compound; space group; theory; shear modulus [GPa]; Young's modulus [GPa]; Poisson ratio; density [g/cm³]; hydrostatic bulk modulus [GPa]; universal anisotropy index
La6PdTe5; C2/m; r2SCAN+rVV10; 26.5; 69.1; 0.30; 6.63; 58.3; 1.4
PtCaGe2; Immm, orthorhombic; r²SCAN; 45.6; 119; 0.30; 8.02; 99.0; 0.82